Simulation summary

formula; space group; system; functional; calculated band gap [eV]; experimental value
CuNb5; Cmmm; -; DFT-PBEsol; 0.00; -
InSe; C2/m; -; vdW-DF-C09; 0.19; InSe (γ, R3m): band gap = 1.29 eV
wurtzite cadmium(II) selenide; -; -; DFT-PBEsol; 0.54; band gap = 1.75 eV (hexagonal, 293 K)
TiSnPtSe6; P3m1; +3.6% biaxial strain in the (0001) plane; rVV10; 0.00; -